First-principles data

Co5Pt4, (110)-oriented film, ≈11-Å-thick layer, film plane {100} in the underlying cubic frame, outermost Co exchanged for Fe by hybrid DFT (HSE06) => density of states within about 0.2 eV of the Fermi level 0.296 states/eV per atom, spin polarisation near the Fermi level -21.06 %, largest spin moment on one atom 3.456 μB
SrMgHfZrSb4 (#2) by MS-PBEl => theoretical band gap 0.00 eV
YNi2Cu4, (101)-oriented film, approximately 8 Å thick, indexed in the ordered unit cell, with Pd on the outermost Cu sites by DFT (r2SCAN) => work function 4.73 eV
Ti4Fe5Ga (#123) by DFT (PBEsol) => lowest optical phonon at the zone centre (negative if imaginary) 74.37 cm⁻¹
2H delafossite silver aluminum oxide, Pb-for-Al substitution, on 1 of 8 sublattice sites by AM05 => theoretical widest gap near the Fermi level 0.570 eV, theoretical gap between filled and empty levels 0.000 eV [experimental value: undoped AgAlO2 (β, cristobalite type): band gap = 2.83 eV]
BeCdHgTe3 (#8), neutral Be vacancy, 36-atom supercell, referenced to the pure elements by MACE-MPA-0 (machine-learned potential) => defect formation energy 0.70 eV
TbScGe(001) slab (#139), film thickness 7.7 Å by DFT (PBEsol) => largest spin moment on one atom 5.749 μB
LaZnPO (P4/nmm), (100) surface, 12.0 Å film by DFT (LDA) (remark: doubtful: it includes the strain energy of another functional's geometry) => surface energy 1.05 J/m²
BaCuSn (P4/nmm), Zr substituting for Ba, 1 in 8 by DFT (r2SCAN) => lattice constant a 4.660 Å, lattice constant c 7.778 Å, mean distance from the doped site to its 10 nearest neighbours 3.151 Å, change in volume per atom -2.590 %
Li2NiO6I (R3) by r2SCAN+rVV10 => density of states within about 0.4 eV of the Fermi level 0.399 states/eV per atom, spin polarisation near the Fermi level -9.43 %, largest spin moment on one atom 1.942 μB
tetragonal VIr, Ag-for-Ir substitution, on 1 of 16 sublattice sites by hybrid DFT (HSE06) (remark: doubtful: the cells may differ in a second way, such as a distortion that only some of them made, so their differences needn't come from the stated change) => density of states within about 0.4 eV of the Fermi level 0.565 states/eV per atom
V6Cu3Ag (#38) by PET-OMat-S (machine-learned potential) => bulk modulus 157 GPa
V3Ga2N (#213) by r2SCAN+SOC => energy of formation -0.69 eV per atom
SnGeSi7C3 (#8) by hybrid DFT (HSE06) => theoretical band gap 0.00 eV
alpha-tantalum hemicarbide (#164), Gd-for-Ta substitution, on 1 of 18 sublattice sites by DFT (PBEsol) => density of states within about 0.4 eV of the Fermi level 0.408 states/eV per atom, spin polarisation near the Fermi level -3.85 %, net spin moment of the cell 7.274 μB, largest spin moment on one atom 6.784 μB
low-pressure magnesium boron nitride, Ge-for-B substitution, on 1 of 8 sublattice sites by hybrid DFT (HSE06) => theoretical widest gap near the Fermi level 1.158 eV, theoretical gap between filled and empty levels 1.158 eV, net spin moment of the cell 1 μB, largest spin moment on one atom 0.186 μB
Rh4InSn6 (#121) by MS1 => density of states within about 0.4 eV of the Fermi level 0.364 states/eV per atom
LaCuO3 (#167), Sb-for-Cu substitution, on 1 of 8 sublattice sites by DFT (PBEsol) (remark: doubtful) => substitution energy -2.86 eV
YRh4NiGa2 (#123), neutral Rh on the Ni site, 32-atom host supercell by DFT (PBEsol) => density of states within about 0.4 eV of the Fermi level 0.773 states/eV per atom, spin polarisation near the Fermi level -18.47 %, net spin moment of the cell 4.479 μB, largest spin moment on one atom 0.652 μB
Ag8Cu (#162) by DFT (LDA) => density of states within about 0.2 eV of the Fermi level 0.244 states/eV per atom
Ag8SbAs2 (#12) by hybrid DFT (HSE06) => density of states within about 0.4 eV of the Fermi level 0.187 states/eV per atom
Pt2SnBi(11-20) slab (#187), film thickness 10.6 Å by HSE12s (remark: doubtful) => density of states within about 0.2 eV of the Fermi level 0.376 states/eV per atom
V8Pt, (101)-oriented film, ≈11-Å-thick layer, film plane {310} in the underlying cubic frame, outermost V exchanged for Nb by HSEsol => work function 3.72 eV
Sr4In2Ga(10-11) slab (#166), film thickness 4.8 Å by DFT (r2SCAN) => density of states within about 0.2 eV of the Fermi level 1.486 states/eV per atom
In3Ga3SSe5 (#8) by rVV10 (remark: doubtful: the gap is so narrow that the bands may be inverted) => mean electron mass 0.06 electron masses
ordered Sn0.25Ge0.625Si0.125 (#156) by DFT (r2SCAN) => lattice constant a 4.155 Å, lattice constant c 13.60 Å
anti-rutile dititanium nitride, C-for-N substitution, on 1 of 8 sublattice sites by DFT (r2SCAN) => lattice constant a 4.951 Å, lattice constant c 3.041 Å, mean distance from the doped site to its 6 nearest neighbours 2.102 Å, change in volume per atom 0.762 %
CaPtAuAl2 (P4/nmm), neutral Ca vacancy, 30-atom cell, from the pure elements by DFT (PBEsol) => defect formation energy 3.29 eV
BiYO3 (Pna21) by DFT (r2SCAN) => mean electron mass 1.28 electron masses
MnNi2S6 (#12), 2D form, 2L by PBEsol+DMFT => theoretical band gap 0.00 eV
TiIrCoAl (#99), Cu-for-Ir substitution, on 1 of 8 sublattice sites by DFT (r2SCAN) => density of states within about 0.4 eV of the Fermi level 0.623 states/eV per atom
Cs3SO4F (P-43m), neutral H interstitial, 36-atom cell, from the pure elements by DFT (PBEsol) => defect formation energy 2.48 eV